* ferroelectric NbLiO3 in R3c, uniaxially strained by -3% along [1-100], zero transverse strain: r2SCAN+D3(BJ) m_h* (harmonic average over directions) 1.903 m_0